DFT results

Crystal & Case & Method & Remark & Energy relative to the polar Pca21 film [meV per formula unit] \\
\hline
HfO$_{2}$ in the tetragonal P42/nmc phase & -1% biaxial strain relative to the polar phase's (001) plane, lowest-energy orientation for this phase & RPA@r²SCAN on r²SCAN+rVV10 geometries & the same calculation in r2SCAN+rVV10 missed its lab check & 75.0 \\
ZrO$_{2}$ + 6.25 at.% Ge (cation basis), orthorhombic Pbca, antipolar & ε$_{xx}$ = ε$_{yy}$ = -3% referred to the polar phase's (001) plane, this phase's own lowest-energy orientation, one SQS realization, Zr$_{30}$Ge$_{2}$O$_{64}$ & DFT-r2SCAN & not checked against measurements & -33.5 \\
antipolar orthorhombic (Pbca) HfO$_{2}$ doped with 3.12 cat.% Ca, charge-compensated by oxygen vacancies on 1.56% of the O sites & ε$_{xx}$ = ε$_{yy}$ = -1% referred to the polar phase's (111) plane, this phase's own lowest-energy orientation, one SQS realization, Hf$_{31}$CaO$_{63}$ & HSE06 on r²SCAN+rVV10 geometries & not checked against measurements & -16.8 \\
antipolar orthorhombic (Pbca) Hf$_{0.5}$Zr$_{0.5}$O$_{2}$ doped with 3.12 cat.% Mg, charge-compensated by oxygen vacancies on 1.56% of the O sites & ε$_{xx}$ = ε$_{yy}$ = -2% referred to the polar phase's (111) plane, this phase's own lowest-energy orientation, one SQS realization, Zr$_{16}$Hf$_{15}$MgO$_{63}$ & DFT (LDA) & not checked against measurements & -18.9 \\
Ba-doped m-ZrO$_{2}$ (P21/c), 3.12 cat% Ba, with 1.56% compensating O vacancies & ε$_{xx}$ = ε$_{yy}$ = +2% referred to the polar phase's (001) plane, this phase's own lowest-energy orientation, one SQS realization, Zr$_{31}$BaO$_{63}$ & DFT-r2SCAN & not checked against measurements & -59.2 \\
Hf$_{0.5}$Zr$_{0.5}$O$_{2}$ + 6.25 at.% Ce (cation basis), orthorhombic Pbca, antipolar & ε$_{xx}$ = ε$_{yy}$ = -3% referred to the polar phase's (001) plane, this phase's own lowest-energy orientation, one SQS realization, Hf$_{15}$Zr$_{15}$Ce$_{2}$O$_{64}$ & HSE06 on r²SCAN+rVV10 geometries & not checked against measurements & -82.0 \\
Hf$_{0.5}$Zr$_{0.5}$O$_{2}$:Ti (Pca2₁, Ti on 6.25% of cation sites) & ε$_{xx}$ = ε$_{yy}$ = -3% referred to the polar phase's (111) plane, this phase's own lowest-energy orientation, one SQS realization, Hf$_{15}$Zr$_{15}$Ti$_{2}$O$_{64}$ & DFT-PBEsol & not checked against measurements & -0.9 \\
Sr-doped m-HfO$_{2}$ (P21/c), 3.12 cat% Sr, with 1.56% compensating O vacancies & ε$_{xx}$ = ε$_{yy}$ = +1% referred to the polar phase's (111) plane, this phase's own lowest-energy orientation, one SQS realization, Hf$_{31}$SrO$_{63}$ & r²SCAN+rVV10 & not checked against measurements & 30.4 \\
polar o-phase of ZrO$_{2}$ (Pca2₁) & -3% biaxial strain relative to the polar phase's (001) plane, lowest-energy orientation for this phase & DFT (LDA) & not checked against measurements & -65.4 \\
antipolar orthorhombic (Pbca) HfO$_{2}$ doped with 3.12 cat.% Ba, charge-compensated by oxygen vacancies on 1.56% of the O sites & ε$_{xx}$ = ε$_{yy}$ = -1% referred to the polar phase's (111) plane, this phase's own lowest-energy orientation, one SQS realization, Hf$_{31}$BaO$_{63}$ & DFT-r2SCAN & not checked against measurements & -22.4 \\
HfO$_{2}$ + 6.25 at.% Ce (cation basis), orthorhombic Pbca, antipolar & ε$_{xx}$ = ε$_{yy}$ = +3% referred to the polar phase's (111) plane, this phase's own lowest-energy orientation, one SQS realization, Hf$_{30}$Ce$_{2}$O$_{64}$ & DFT (LDA) & not checked against measurements & -7.0 \\
Y-doped m-Hf$_{0.5}$Zr$_{0.5}$O$_{2}$ (P21/c), 6.25 cat% Y, with 1.56% compensating O vacancies & ε$_{xx}$ = ε$_{yy}$ = -1% referred to the polar phase's (001) plane, this phase's own lowest-energy orientation, one SQS realization, Hf$_{15}$Zr$_{15}$Y$_{2}$O$_{63}$ & DFT-r2SCAN & not checked against measurements & -31.2 \\
monoclinic (P21/c) Hf0.5Zr0.5O2 with Sc on 6.25% of the cation sites and compensating vacancies on 1.56% of the O sites & clamped to the polar phase's (001) plane at +1% biaxial strain, in its own lowest orientation, one quasi-random Hf15Zr15Sc2O63 cell & DFT (LDA) & not checked against measurements & -43.5 \\
defective monoclinic HfO$_{2}$ (P21/c) containing non-charge-compensated O vacancies, 1.56% of O sites & clamping: polar-phase (111) plane at +2% biaxial strain, orientation: lowest in energy for this phase, cell: Hf$_{32}$O$_{63}$ & HSE06 on r²SCAN+rVV10 geometries & not checked against measurements & 0.1 \\
Hf$_{0.5}$Zr$_{0.5}$O$_{2}$:Si (Pca2₁, Si on 6.25% of cation sites) & ε$_{xx}$ = ε$_{yy}$ = 0% referred to the polar phase's (111) plane, this phase's own lowest-energy orientation, one SQS realization, Hf$_{15}$Zr$_{15}$Si$_{2}$O$_{64}$ & DFT (LDA) & not checked against measurements & 0.0 \\
Hf$_{0.5}$Zr$_{0.5}$O$_{2}$ + 6.25 at.% Ge (cation basis), orthorhombic Pbca, antipolar & ε$_{xx}$ = ε$_{yy}$ = -1% referred to the polar phase's (001) plane, this phase's own lowest-energy orientation, one SQS realization, Hf$_{15}$Zr$_{15}$Ge$_{2}$O$_{64}$ & DFT-PBEsol & not checked against measurements & 1.5 \\
polar o-ZrO$_{2}$ with 3.12% of the cations replaced by Ca and 1.56% of the O sites left vacant as compensation & ε$_{xx}$ = ε$_{yy}$ = +1% referred to the polar phase's (001) plane, this phase's own lowest-energy orientation, one SQS realization, Zr$_{31}$CaO$_{63}$ & r²SCAN+rVV10 & not checked against measurements & -5.4 \\
Si-doped t-HfO$_{2}$ (P42/nmc, 6.25% Si on cation sites) & ε$_{xx}$ = ε$_{yy}$ = -2% referred to the polar phase's (001) plane, this phase's own lowest-energy orientation, one SQS realization, Hf$_{30}$Si$_{2}$O$_{64}$ & DFT-r2SCAN & the same calculation in r2SCAN+rVV10 missed its lab check; the tetragonal cell is distorted, and is tetragonal only on average & -26.7 \\
polar o-Hf$_{0.5}$Zr$_{0.5}$O$_{2}$ with 3.12% of the cations replaced by Ca and 1.56% of the O sites left vacant as compensation & ε$_{xx}$ = ε$_{yy}$ = +2% referred to the polar phase's (001) plane, this phase's own lowest-energy orientation, one SQS realization, Zr$_{16}$Hf$_{15}$CaO$_{63}$ & DFT (LDA) & not checked against measurements & -14.0 \\
ZrO$_{2}$ + 6.25 at.% Ce (cation basis), orthorhombic Pbca, antipolar & ε$_{xx}$ = ε$_{yy}$ = -3% referred to the polar phase's (111) plane, this phase's own lowest-energy orientation, one SQS realization, Zr$_{30}$Ce$_{2}$O$_{64}$ & HSE06 on r²SCAN+rVV10 geometries & not checked against measurements & -6.0 \\
antipolar orthorhombic (Pbca) Hf$_{0.5}$Zr$_{0.5}$O$_{2}$ doped with 6.25 cat.% Gd, charge-compensated by oxygen vacancies on 1.56% of the O sites & ε$_{xx}$ = ε$_{yy}$ = -3% referred to the polar phase's (001) plane, this phase's own lowest-energy orientation, one SQS realization, Hf$_{15}$Zr$_{15}$Gd$_{2}$O$_{63}$ & HSE06 on r²SCAN+rVV10 geometries & not checked against measurements & -81.0 \\
monoclinic (P21/c) Hf0.5Zr0.5O2 & clamped to the polar phase's (001) plane at +3% biaxial strain, in its own lowest orientation, one quasi-random Hf16Zr16O64 cell & r²SCAN+rVV10 & not checked against measurements & -105.2 \\
antipolar orthorhombic (Pbca) ZrO$_{2}$ doped with 6.25 cat.% Sc, charge-compensated by oxygen vacancies on 1.56% of the O sites & ε$_{xx}$ = ε$_{yy}$ = +2% referred to the polar phase's (111) plane, this phase's own lowest-energy orientation, one SQS realization, Zr$_{30}$Sc$_{2}$O$_{63}$ & HSE06 on r²SCAN+rVV10 geometries & not checked against measurements & 6.0 \\
tetragonal (P42/nmc) ZrO2 with Gd on 6.25% of the cation sites and compensating vacancies on 1.56% of the O sites & clamped to the polar phase's (111) plane at -1% biaxial strain, in its own lowest orientation, one quasi-random Zr30Gd2O63 cell & DFT-PBEsol & the same calculation in r2SCAN+rVV10 missed its lab check & -3.7 \\